Calculated properties

BaB2GeO6 (space group R-3), S_O, 1 of 24 replaced; DFT-PBEsol; ΔE_sub: 3.89 eV
yuanjiangite (AuSn), Ta_Sn, 1 of 16 replaced; DFT (LDA) (remark: doubtful: it includes the strain energy of another functional's geometry); ΔE_sub: 2.71 eV
Mg2ScPd2 (space group P-3m1), Zn_Mg, 1 of 12 replaced; DFT (LDA) (remark: doubtful: it includes the strain energy of another functional's geometry); ΔE_sub: 0.30 eV
perovskite YGaO3, Zn_Ga, 1 of 8 replaced; hybrid DFT (HSE06); ΔE_sub: 3.60 eV
LaRhGa (space group P4/nmm), Zn substituting for Ga, 1 in 8; r2SCAN+rVV10+SOC; ΔE_sub: 0.85 eV
calcium iridate (space group P6_322), Pt_Ir, 1 of 6 replaced; MS0 (remark: doubtful: it includes the strain energy of another functional's geometry); ΔE_sub: 0.07 eV
dicalcium stannate (space group Pbam), Na_Sn, 1 of 4 replaced; DFT (r2SCAN); ΔE_sub: 6.85 eV
CaCuO2 (space group P4/mmm), Nb_Cu, 1 of 8 replaced; r2SCAN+SOC; ΔE_sub: -3.18 eV
MgAlB4 (space group P6/mmm), In_Mg, 1 of 4 replaced; hybrid DFT (HSE06) (remark: doubtful: it includes the strain energy of another functional's geometry); ΔE_sub: 2.51 eV
silver monochloride (space group P4_2/mnm), Cd_Ag, 1 of 16 replaced; hybrid DFT (HSE06) (remark: doubtful: it includes the strain energy of another functional's geometry); ΔE_sub: 0.65 eV
V4C2Si (space group Cmcm), Sb_Si, 1 of 6 replaced; MACE-MPA-0 (machine-learned potential); ΔE_sub: 1.49 eV
Zr5FeSb3 (space group P6_3/mcm), Bi_Sb, 1 of 12 replaced; hybrid DFT (HSE06) (remark: doubtful: it includes the strain energy of another functional's geometry); ΔE_sub: 1.11 eV
orthorhombic magnesium germanium nitride (space group Pna2_1), Sn_Ge, 1 of 8 replaced; DFT (LDA) (remark: doubtful: it includes the strain energy of another functional's geometry); ΔE_sub: 1.24 eV
Sn3O4 (space group P21/c), Na substituting for Sn (3-fold site), 1 in 12; r2SCAN+rVV10; ΔE_sub: 1.00 eV
Pt2In3 (space group P-3m1), Li_In (11-fold site), 1 of 18 replaced; DFT (r2SCAN) (remark: doubtful); ΔE_sub: -0.32 eV
Pt5Al (space group C2/m), Zn_Pt (site 2 of 3), 1 of 30 replaced; PET-MAD-S 1.6 (machine-learned potential); ΔE_sub: -0.82 eV
Y2Rh3Ge (space group R-3m), Si substituting for Ge, 1 in 4; r2SCAN+SOC (remark: doubtful: it includes the strain energy of another functional's geometry); ΔE_sub: -0.48 eV
La2Au (space group Pnma), Ni_Au, 1 of 8 replaced; DFT (r2SCAN); ΔE_sub: 1.31 eV
ordered Mg0.75Hg0.25Te (space group P-43m), P_Te, 1 of 16 replaced; r2SCAN+SOC (remark: doubtful: it includes the strain energy of another functional's geometry); ΔE_sub: 1.82 eV
A15 Mo3Sn (space group Pm-3n), Hf substituting for Mo, 1 in 24; PET-OMat-S (machine-learned potential); ΔE_sub: -0.61 eV
V3Fe (space group Pm-3n), Zn_Fe, 1 of 8 replaced; hybrid DFT (HSE06); ΔE_sub: -0.81 eV
W3CrB4 (space group P1), Ga substituting for B (site 4 of 4), 1 in 16; OFR2 (remark: doubtful: it includes the strain energy of another functional's geometry); ΔE_sub: 2.42 eV
moncheite (platinum ditelluride), In_Pt, 1 of 9 replaced; PET-OMat-S (machine-learned potential) (remark: doubtful: it relaxed to a cell whose proportions differ from the given one's by over 8%); ΔE_sub: 1.13 eV
zinc carbodiimide (space group I-42d), Ga_Zn, 1 of 12 replaced; DFT-PBEsol; ΔE_sub: 1.60 eV
HfZr2Pd (space group P4/mmm), Cu_Pd, 1 of 8 replaced; PET-OMat-S (machine-learned potential); ΔE_sub: 1.07 eV
Ba2LaRuO6 (space group R-3), N_O, 1 of 18 replaced; hybrid DFT (HSE06) (remark: not the ground state; doubtful: it includes the strain energy of another functional's geometry); ΔE_sub: 4.30 eV
alpha-trisilicon tetranitride, Te_Si (site 2 of 2), 1 of 12 replaced; hybrid DFT (HSE06) (remark: doubtful: it includes the strain energy of another functional's geometry); ΔE_sub: 8.57 eV
L12 TiCo3 (space group Pm-3m), As_Co, 1 of 24 replaced; DFT-PBEsol (remark: doubtful); ΔE_sub: -1.45 eV
Sn6SiO8 (space group I-4m2), Pt_Sn, 1 of 12 replaced; hybrid DFT (HSE06); ΔE_sub: 3.72 eV
hexagonal potassium lithium sulphate, N_O (2-fold site), 1 of 24 replaced; hybrid DFT (HSE06) (remark: doubtful: it includes the strain energy of another functional's geometry); ΔE_sub: 5.27 eV
CaLa3Ti4O12 (space group Pm), S_O (site 7 of 8), 1 of 24 replaced; hybrid DFT (HSE06) (remark: doubtful: the cells may differ in a second way, such as a distortion that only some of them made, so their differences needn't come from the stated change); ΔE_sub: 4.31 eV
silver indium disulfide (space group Pmn2_1), P_S (next to 1 Ag and 3 In), 1 of 16 replaced; DFT-PBEsol; ΔE_sub: 0.63 eV